Simulation summary

Q: What does r²SCAN give for amorphous aluminum silicon boron oxide (Si/(Al+Si+B) = 0.36, B/(Al+Si+B) = 0.27) (remark: a learned potential made the glass)?
A: The static dielectric constant is 4.679.

Q: What does r²SCAN give for amorphous hafnium aluminum silicon oxide (Al/(Hf+Al+Si) = 0.33, Si/(Hf+Al+Si) = 0.32) (remark: a learned potential made the glass)?
A: The static dielectric constant is 9.725.